{"compound": "isolated cobalt adatom on the (100) surface of copper subjected to 1.5% tensile biaxial strain", "method": "RPBE", "remark": "the same calculation in r2SCAN+rVV10 missed its lab check on metal adatoms", "energy of adsorption from the free atom (negative for stable adsorption) [eV]": -2.658}
{"compound": "a single O adatom on Co(0001)", "method": "RPBE", "remark": "not checked against measurements", "energy of adsorption from the free atom (negative for stable adsorption) [eV]": -5.258}